low-density non-crystalline InGaZnO$_{4}$ (mass density 4.75 g/cm³), O atom (of those within 4 Å) whose 1s level changes most at an O vacancy holding one H (charge +1) | LAK ΔSCF on r²SCAN geometries (remark: not checked against measurements; a learned potential made the glass; some sites include a lasting rearrangement of the glass) | 1σ width of the O 1s core-level shift (CLS) distribution for 23 sites 0.36 eV
In-Ga-Zn oxide (amorphous, 4:2:3 metal atomic ratio), In atom (bonded to 5 O; 3.22 Å from the defect) at interstitial H (charge -1; as H on metal; nearest metals Zn at 1.6 Å, Zn at 2.0 Å, Ga at 2.5 Å, In at 3.2 Å and In at 3.2 Å) | LAK on r²SCAN geometries (remark: such values missed their lab check, which had only other elements; a learned potential made the glass; usually not the lowest form at this charge) | ¹¹⁵In nuclear quadrupole coupling constant (C_Q) -133 MHz
amorphous Si$_{3}$N$_{4}$ surface with 4.3 NH$_{2}$ nm⁻² and 4.3 NH nm⁻², bis(ethylcyclopentadienyl)ruthenium adsorbed on a full inhibitor layer of acetylacetone (enol) (bound by Hacac + NH2* → C5H7O2* + NH3; 3.4 per nm²), less one molecule per cell,, 10 Pa gas pressure, 1.16 nm² cell | transition-state theory on r²SCAN+rVV10 (remark: not checked against measurements; one patch of a glass that a learned potential made; the slab has a lower form; with estimated vibrations) | log10 θ$_{mol}$,eq (fractional, non-reactive) at 250 °C -7.1
amorphous Al$_{2}$O$_{3}$ surface bearing 7.2 OH groups per nm², reaction SiH4 → SiH3* + H*, 1.11 nm² surface unit cell | r²SCAN+rVV10 (remark: one patch of a glass that a learned potential made; the slab has a lower form) | d$_{TS}$(Si–O) of the bond formed in the reaction 1.82 Å | d$_{TS}$(H–Al) of the bond formed in the reaction 1.72 Å | d$_{TS}$(Si–H) of the bond cleaved in the reaction 1.77 Å | lower limit of the transition-state imaginary frequency 90 cm^-1
gas-phase fragmentation of precursor ion GaCl$_{2}$(NSi$_{2}$H$_{6}$)⁺ to product ion GaCl$_{2}$⁺ and neutral NSi$_{2}$H$_{6}$ | ωB97M-V//ωB97X-D3(BJ) (remark: not checked against measurements) | ΔE$_{diss}$(0 K) 2.62 eV
the 180° domain wall on (10-10) in wurtzite MgSe, the zigzag inversion boundary IDB*, at +3% biaxial strain across the polar axis | r²SCAN+rVV10 (remark: this method missed its lab check) | wall-normal expansion 6 pm
gas-phase reaction CH3NCHC(CH2)OH → CH2CCHNCH2 + H2O | rev-vdW-DF2//PBE0-D3(BJ) (remark: not checked against measurements) | enthalpy of reaction at 298 K 149.8 kJ mol⁻¹
the product complex of the gas-phase ligand exchange HfF4 + Al(C2H5)3 → Hf(C2H5)F3 + Al(C2H5)2F, singlet | PW6B95-D3(BJ)//ωB97X-D3(BJ) (remark: not checked against measurements) | enthalpy relative to the separated reactants at 298 K -147.2 kJ mol⁻¹
In-Ga-Zn oxide (amorphous, 2:1:1 metal atomic ratio), In atom (bonded to 4 O; to 5 O without the defect; 2.63 Å from the defect) at an O vacancy (charge 0; the missing O was bonded to 3 In and 1 Ga; nearest metals In at 1.8 Å, Ga at 1.9 Å, In at 2.6 Å, In at 3.4 Å and In at 3.6 Å) | DFT-r2SCAN (remark: not checked against measurements; a learned potential made the glass; with the core hole its sign may differ) | In 1s XPS binding energy shift (initial-state approximation) referenced to the mean of all In sites in the defect-free film -0.02 eV | initial-state ΔBE(In 1s) vs. the same atom without the defect 0.19 eV
appearance of F⁺ from gaseous C$_{2}$F$_{3}$ under electron impact (co-products: C$_{2}$F$_{2}$ + 2 e⁻), parent molecule: trifluorovinyl radical | CCSD(T)//ωB97X-D3(BJ) (remark: not checked against measurements) | minimum energy thermochemically required for the reaction at 0 K 20.44 eV
gaseous LiCp, name: (cyclopentadienyl)lithium | ωB97X-D3(BJ) | Li–C distance (center to ligand) 2.086 Å
gaseous WCp(CO)2(NO), name: dicarbonyl(cyclopentadienyl)(nitrosyl)tungsten | ωB97M-V//ωB97X-D3(BJ) | W(5d) character of the hole left by vertical ionisation 58 % | C(2p) character of the hole left by vertical ionisation 20 % | O(2p) character of the hole left by vertical ionisation 18 % | RMS radius of the orbital vacated by vertical ionization 1.9 Å